Calculated properties

Task: estimate the r2SCANh result for Li3BrICl (Cc) (-0.75% biaxial strain in the (100) plane).
Answer: computed direct band gap 5.654 eV

Q: What does evGW0@PBEsol give for ordered Si$_{0.5}$Ge$_{0.5}$ (Pmm2)?
A: The computed direct band gap is 1.032 eV.

Task: estimate the M05-2X result for RbGaPH (P63mc).
Answer: computed direct band gap 4.880 eV

Task: estimate the HSE06 result for In4Al2PAs5 (P3m1).
Answer: computed direct band gap 1.055 eV and direction-averaged hole mass m$_h$ (harmonic mean) 0.184 m0

Task: estimate the HISS+SOC result for ordered CdS$_{0.25}$Se$_{0.5}$Te$_{0.25}$ (R3m).
Answer: computed direct band gap 0.854 eV

Q: What does HISS give for ordered In$_{0.4}$Ga$_{0.4}$Al$_{0.2}$As (I-4m2)?
A: The computed direct band gap is 1.543 eV.

Q: What does DD-RSH-CAM give for titanite-type CaGe2O5 (C2/c)?
A: The computed direct band gap is 6.546 eV.

Q: What does HSE06 give for TiSi$_4$C$_5$ (I-4)?
A: The computed direct band gap is 2.740 eV.